DFT results

## cubic F6 K2 Na1 Zn1 (No. 225)
r²SCAN results
formation energy: -2.63 eV per atom

## rhombohedral Bi1 Cs1 F6 Na2 (No. 146)
r2SCAN+rVV10 results
formation energy: -2.86 eV per atom

## hexagonal Ga1 Hg1 Se1 (No. 187)
r²SCAN results
formation energy: -0.38 eV per atom

## tetragonal Al2 In2 P1 Sb3 (No. 115)
LDA results
formation energy: -0.13 eV per atom